Simulation summary

low-density non-crystalline InGaZnO$_4$ (mass density 4.75 g/cm³), O atom (neighbours Ga at 1.84 Å (which has 4 O), Zn at 1.88 Å (3 O), Ga at 1.98 Å (3 O); 3.1 Å from the defect) at an O vacancy (charge 0; the missing O was bonded to 1 Ga and 2 Zn; nearest metals Ga at 1.5 Å, Zn at 1.7 Å, Zn at 2.8 Å, In at 3.1 Å and Ga at 3.6 Å) by LAK with a full core hole on r²SCAN geometries (remark: such values missed their lab check; a learned potential made the glass) => change in oxygen K-edge X-ray absorption onset energy from that of the same atom without the defect -1.03 eV, shift of the intensity-weighted mean energy of the O K-edge absorption vs. the same atom with the defect absent -0.06 eV